Calculated properties

r2SCAN+rVV10 predicts that Al0.67Sc0.33N:P (wurtzite, 4.17% of anion sites substituted) (relaxed lattice parameters and positions (zero stress), one Al32Sc16P2N46 SQS, no configurational averaging) (remark: this method missed its lab check) has a k_t² of 14.6 %.
DFT (r2SCAN) gives Ca/Ti co-substituted wurtzite AlN with cation-site fractions of 16.7% Ca and 16.7% Ti ((0001) film, equibiaxial strain +2%, one SQS realization, cell contents Al32Ca8Ti8N48) (remark: the same calculation in r2SCAN+rVV10 missed its lab check) a k_t² of 12.2 %.
hybrid DFT (HSE06) predicts that Be/Ge co-substituted wurtzite GaN with cation-site fractions of 8.33% Be and 8.33% Ge (relaxed lattice parameters and positions (zero stress), one Ga40Be4Ge4N48 SQS, no configurational averaging) (remark: not checked against measurements) has a k_t² of 1.1 %.
r2SCAN+rVV10 predicts that wurtzite-type GaN with antimony substituted on 25% of the cation sites (relaxed lattice parameters and positions (zero stress), one Ga36Sb12N48 SQS, no configurational averaging) (remark: not checked against measurements; functionals disagree widely) has a k_t² of 0.2 %.
DFT (PBEsol) predicts that Zn/Ta co-substituted wurtzite GaN with cation-site fractions of 33.3% Zn and 16.7% Ta (relaxed lattice parameters and positions (zero stress), one Ga24Zn16Ta8N48 SQS, no configurational averaging) (remark: not checked against measurements) has a k_t² of 5.8 %.
DFT (PBEsol) gives wurtzite ZnO with Hf on 4.17% of the cation sites and compensating vacancies on 4.17% of the cation sites (stress-free, one quasi-random Zn44Hf2O48 cell) (remark: not checked against measurements; the gap is narrow, which makes responses unsure) a k_t² of 5.0 %.
r2SCAN+rVV10 gives Zn/Zr co-substituted wurtzite AlN with cation-site fractions of 8.33% Zn and 8.33% Zr ((0001) film, equibiaxial strain -2%, one SQS realization, cell contents Al40Zn4Zr4N48) (remark: this method missed its lab check) a k_t² of 5.0 %.